DFT results

* OH/H₂O-terminated GaN(0001), with OH on 3/4 and H₂O on 1/4 of the topmost Ga atoms, reaction O-H* + Ru(EtCp)2 → O-Ru(EtCp)* + EtCpH (Ru(EtCp)2 = bis(ethylcyclopentadienyl)ruthenium), at a gas pressure of 10 Pa, in a 1.05 nm² simulation cell: transition-state theory on r²SCAN+rVV10 (remark: this method missed its lab check on sticking probabilities; a lower path may exist; the polar slab has an unscreened field; the slab has a lower form) log10 of the site-normalized net reaction rate in s⁻¹ at 150 °C, with competing channels neglected -21.4, log10 of the site-normalized net reaction rate in s⁻¹ at 250 °C, with competing channels neglected -17.6, log10 of the site-normalized net reaction rate in s⁻¹ at 350 °C, with competing channels neglected -14.9, log10 of the site-normalized net reaction rate in s⁻¹ at 450 °C, with competing channels neglected -13.0
* bare TiN(100), reaction [C8H17O3P]H* + Ru(EtCp)2 → [C8H17O3P]Ru(EtCp)* + EtCpH (Ru(EtCp)2 = bis(ethylcyclopentadienyl)ruthenium) at a full inhibitor layer of octylphosphonic acid (bound by OctPO3H2 → PC8H18O3* + ½ H2; 5.0 per nm²), 1.78 nm² cell, gas at 10 Pa: transition-state theory on rev-vdW-DF2//r²SCAN+rVV10 (remark: not checked against measurements; from a constrained structure, not a true saddle; its electronic state is in doubt; the final products' energy is unknown; with estimated vibrations) log10 of the site-normalized net reaction rate in s⁻¹ at 150 °C, with competing channels neglected -95.2, log10 of the site-normalized net reaction rate in s⁻¹ at 250 °C, with competing channels neglected -77.2, log10 of the site-normalized net reaction rate in s⁻¹ at 350 °C, with competing channels neglected -64.9
* a-Al₂O₃ with a surface OH coverage of 7.2 per nm², reaction MoCl5 → MoCl4* + Cl* at a full inhibitor layer of (dimethylamino)dimethyl(3,3,3-trifluoropropyl)silane (bound by SiMe2(C2H4CF3)(NMe2) + H* → SiC5H10F3* + C2H7N; 1.8 per nm²), at a gas pressure of 10 Pa, in a 1.11 nm² simulation cell: transition-state theory on HSE06-D3(BJ)//r²SCAN+rVV10 (remark: not checked against measurements; a product has no bond to the surface, and might desorb; a surface atom is drawn up, over an unknown barrier; an unconfirmed saddle; one patch of a glass that a learned potential made; other bonds change too; the product can fall back, so it assumes a further step that takes 1 s; the slab has a lower form; with estimated vibrations) log10 of the site-normalized net reaction rate in s⁻¹ at 250 °C, with competing channels neglected -3.1, log10 of the site-normalized net reaction rate in s⁻¹ at 400 °C, with competing channels neglected -3.0, log10 of the site-normalized net reaction rate in s⁻¹ at 550 °C, with competing channels neglected -3.9
* clean molybdenum (110) surface, reaction C3H7Si* → C3H7* + Si* at a full inhibitor layer of trichloro(propyl)silane (bound by Si(nPr)Cl3 → SiC3H7* + 3 Cl*; 2.0 per nm²), A = 1.54 nm² per cell: transition-state theory on optB88-vdW//r²SCAN+rVV10 (remark: r2SCAN+rVV10 missed its lab check on layers' densities and losses; other bonds change too; the product can fall back, so it assumes a further step that takes 1 s; the products may lie far above their lowest places; with estimated vibrations) log10 of the site-normalized net reaction rate in s⁻¹ at 150 °C, with competing channels neglected -15.3, log10 of the site-normalized net reaction rate in s⁻¹ at 250 °C, with competing channels neglected -12.4, log10 of the site-normalized net reaction rate in s⁻¹ at 350 °C, with competing channels neglected -10.4, log10 of the site-normalized net reaction rate in s⁻¹ at 450 °C, with competing channels neglected -9.0
* amorphous Si₃N₄ with surface densities of 4.3 NH₂ and 4.3 NH per nm², reaction N-H* + Ru(EtCp)2 → N-Ru(EtCp)* + EtCpH (Ru(EtCp)2 = bis(ethylcyclopentadienyl)ruthenium) at a full inhibitor layer of pinacolborane (bound by HBpin + H* → BC6H12O2* + H2; 1.7 per nm²), less one molecule per cell,, at a gas pressure of 10 Pa, in a 1.16 nm² simulation cell: transition-state theory on r²SCAN+rVV10 (remark: not checked against measurements; its edge-sharing tetrahedra may be unusually reactive; one patch of a glass that a learned potential made; the slab has a lower form; with estimated vibrations) log10 of the site-normalized net reaction rate in s⁻¹ at 150 °C, with competing channels neglected -20.3, log10 of the site-normalized net reaction rate in s⁻¹ at 250 °C, with competing channels neglected -15.7, log10 of the site-normalized net reaction rate in s⁻¹ at 350 °C, with competing channels neglected -12.6
* clean tungsten (110) surface, reaction Hf(NMe2)4 → Hf(NMe2)3* + NMe2* (Hf(NMe2)4 = tetrakis(dimethylamido)hafnium) at a full inhibitor layer of (dimethylamino)dimethyl(3,3,3-trifluoropropyl)silane (bound by SiMe2(C2H4CF3)(NMe2) → SiC6H13NF3* + CH3*; 1.3 per nm²), at a gas pressure of 10 Pa, in a 1.48 nm² simulation cell: transition-state theory on optB88-vdW//r²SCAN+rVV10 (remark: not checked against measurements; an unconfirmed saddle; the inhibitors move aside, over an unknown barrier; the product can fall back, so it assumes a further step that takes 1 s; with estimated vibrations) log10 of the site-normalized net reaction rate in s⁻¹ at 150 °C, with competing channels neglected -11.7, log10 of the site-normalized net reaction rate in s⁻¹ at 250 °C, with competing channels neglected -12.9, log10 of the site-normalized net reaction rate in s⁻¹ at 350 °C, with competing channels neglected -14.0
* OH-terminated hexagonal La₂O₃(0001) at a coverage of 10.0 OH nm⁻², reaction O-H* + HfCl4 → O-HfCl3* + HCl, at a gas pressure of 10 Pa, in a 1.20 nm² simulation cell: transition-state theory on rev-vdW-DF2//r²SCAN+rVV10 (remark: this method missed its lab check on sticking probabilities; a higher saddle may lie on the way; includes a rearrangement of the surface; other bonds change too; the saddle may be that of another motion; the slab has a lower form; the surface has many forms, and lower ones may exist) log10 of the site-normalized net reaction rate in s⁻¹ at 150 °C, with competing channels neglected -1.2, log10 of the site-normalized net reaction rate in s⁻¹ at 250 °C, with competing channels neglected 1.9, log10 of the site-normalized net reaction rate in s⁻¹ at 350 °C, with competing channels neglected 3.8
* a-HfO₂ with a surface OH coverage of 6.7 per nm², reaction Hf(NEtMe)4 → HfC12H32N4(H)* (in which the surface's O-H bond parts, with what it took from the surface in brackets; Hf(NEtMe)4 = tetrakis(ethylmethylamido)hafnium) at a full inhibitor layer of butylphosphonic acid (bound by BuPO3H2 + OH* → PC4H10O3* + H2O; 3.3 per nm²), at a gas pressure of 10 Pa, in a 1.19 nm² simulation cell: transition-state theory on ωB97M-V//r²SCAN+rVV10 (remark: not checked against measurements; an unconfirmed saddle; one patch of a glass that a learned potential made; the product can fall back, so it assumes a further step that takes 1 s; with estimated vibrations) log10 of the site-normalized net reaction rate in s⁻¹ at 150 °C, with competing channels neglected -18.4, log10 of the site-normalized net reaction rate in s⁻¹ at 250 °C, with competing channels neglected -18.4, log10 of the site-normalized net reaction rate in s⁻¹ at 350 °C, with competing channels neglected -18.4
* methyl-functionalized amorphous SiO₂ (model of SiOCH) with 2.8 Si-CH₃/nm² and 1.4 OH/nm², reaction CCTBA → Co2(CO)5(C6H10)* + CO (CCTBA = dicobalt hexacarbonyl tert-butylacetylene), at a gas pressure of 10 Pa, in a 1.45 nm² simulation cell: transition-state theory on r²SCAN+rVV10 (remark: this method missed its lab check on sticking probabilities; from a constrained structure, not a true saddle; one patch of a glass that a learned potential made; the slab may have a lower form; with estimated vibrations) log10 of the site-normalized net reaction rate in s⁻¹ at 150 °C, with competing channels neglected -14.9, log10 of the site-normalized net reaction rate in s⁻¹ at 250 °C, with competing channels neglected -12.7, log10 of the site-normalized net reaction rate in s⁻¹ at 350 °C, with competing channels neglected -11.1, log10 of the site-normalized net reaction rate in s⁻¹ at 450 °C, with competing channels neglected -10.0
* wurtzite CoO(0001) with 5.7 bridging OH per nm² (a model of cobalt's native oxide), reaction O-H* + MoO2Cl2 → O-MoO2Cl* + HCl at a full inhibitor layer of butanethiol (bound by BuSH + OH* → C4H9S* + H2O; 5.7 per nm²), less one molecule per cell,, 1.40 nm² cell, gas at 10 Pa: transition-state theory on optB88-vdW//r²SCAN+rVV10 (remark: not checked against measurements; from a constrained structure, not a true saddle; its electronic state is in doubt; the top may be a constrained point on the way into the layer; this method nearly closes the oxide's gap; with estimated vibrations) log10 of the site-normalized net reaction rate in s⁻¹ at 250 °C, with competing channels neglected 3.0, log10 of the site-normalized net reaction rate in s⁻¹ at 400 °C, with competing channels neglected 2.2, log10 of the site-normalized net reaction rate in s⁻¹ at 550 °C, with competing channels neglected 1.8
* amorphous WO3 with 4.1 OH per nm² (a model of tungsten's native oxide), reaction Ru(chd)(CO)3 → Ru(chd)(CO)2* + CO (Ru(chd)(CO)3 = tricarbonyl(1,3-cyclohexadiene)ruthenium), 1.46 nm² cell, gas at 10 Pa: transition-state theory on r²SCAN+rVV10 (remark: this method missed its lab check on sticking probabilities; a lower path may exist; one patch of a glass that a learned potential made) log10 of the site-normalized net reaction rate in s⁻¹ at 150 °C, with competing channels neglected -11.9, log10 of the site-normalized net reaction rate in s⁻¹ at 250 °C, with competing channels neglected -9.6, log10 of the site-normalized net reaction rate in s⁻¹ at 350 °C, with competing channels neglected -8.0, log10 of the site-normalized net reaction rate in s⁻¹ at 450 °C, with competing channels neglected -6.8
* bare β-Mo2N(001), reaction SiMe3(NMe2) → C5H14NSi* + H* (by C-H scission, on the surface's metal atoms; SiMe3(NMe2) = (dimethylamino)trimethylsilane), at a gas pressure of 10 Pa, in a 1.44 nm² simulation cell: transition-state theory on rev-vdW-DF2//r²SCAN+rVV10 (remark: this method missed its lab check on sticking probabilities; assumes that the H is carried off; its electronic state is in doubt; r2SCAN+rVV10's magnetism here may be an artefact; the slab has a lower form) log10 of the site-normalized net reaction rate in s⁻¹ at 150 °C, with competing channels neglected 4.4, log10 of the site-normalized net reaction rate in s⁻¹ at 250 °C, with competing channels neglected 4.3, log10 of the site-normalized net reaction rate in s⁻¹ at 350 °C, with competing channels neglected 3.8, log10 of the site-normalized net reaction rate in s⁻¹ at 450 °C, with competing channels neglected 3.0